lithium gold fluoride (LiAuF$_5$) in P$\bar{1}$, No. 2 by r²SCAN => nearest neighbours (Li–F) 1.84 Å, nearest neighbours (Au–F) 1.91 Å
Ra$_2$InO$_3$Cl in P4/nmm, No. 129 by r²SCAN => nearest neighbours (In–O) 2.09 Å, nearest neighbours (Ra–O) 2.69 Å, nearest neighbours (Ra–Cl) 3.25 Å
potassium calcium hydride (K$_2$CaH$_4$) in I4/mmm, No. 139 by r²SCAN => nearest neighbours (Ca–H) 2.20 Å, nearest neighbours (K–H) 2.69 Å
cesium sodium tantalum oxide (CsNa$_2$TaO$_4$) in I$\bar{4}$2m, No. 121 by r²SCAN => nearest neighbours (Ta–O) 1.86 Å, nearest neighbours (Na–O) 2.39 Å, nearest neighbours (Cs–O) 2.95 Å
Ba2PuRuO6 in Fm-3m by r²SCAN => nearest neighbours (Ru–O) 2.00 Å, nearest neighbours (Pu–O) 2.18 Å, nearest neighbours (Ba–O) 2.96 Å
K2CdFeCl6 in P-1 by r²SCAN+U+rVV10 => nearest neighbours (Fe–Cl) 2.42 Å, nearest neighbours (Cd–Cl) 2.58 Å, nearest neighbours (K–Cl) 3.15 Å
Cs4ZrO4 in P21/c by r²SCAN+rVV10 => nearest neighbours (Zr–O) 1.98 Å, nearest neighbours (Cs–O) 2.86 Å
K$_3$USb$_3$Se$_8$ in R$\bar{3}$m, No. 166 by r²SCAN+rVV10 => nearest neighbours (U–Se) 2.85 Å, nearest neighbours (Sb–Se) 2.88 Å, nearest neighbours (K–Se) 3.27 Å